Calculations on Cs2RbK2LiBi2 in R3m with HSE yield an enthalpy of formation of -0.45 eV per atom.
With r²SCAN, we obtain for Bi4MoWO12 in C2 an enthalpy of formation of -1.82 eV per atom.
Calculations on 9R metallic lithium in R-3m with r²SCAN yield a D(E) averaged from about 0.2 eV below to about 0.2 eV above EF of 0.455 states/eV per atom and an average vF of 8.376 10⁵ m/s.
With r²SCAN, we obtain for As_Si (next to 1 Fe, 7 Hf and 1 Si) in Hf2FeSi2 in C2/m (1 out of 12) a cell parameter a of 9.717 Å, a b of 3.883 Å, a cell length c of 9.352 Å, a ⟨dNN⟩ (dopant site, 9-fold coordination) of 2.717 Å and a relative change in volume per atom of 0.266 %.